[HSE06 on r2SCAN geometries] amorphous mixed oxide of indium, gallium and zinc in the atomic proportions 1:1:4, O atom (bonded to 1 In, 1 Ga and 1 Zn; 3.12 Å from the defect) at an O vacancy holding one H (charge +1; as H on metal; the missing O was bonded to 1 In and 3 Zn; nearest metals Zn at 1.9 Å, Zn at 1.9 Å, Zn at 1.9 Å, In at 2.4 Å and Zn at 3.4 Å) (remark: such values missed their lab check; a learned potential made the glass): ¹⁷O quadrupole coupling constant (C_Q) = 5.42 MHz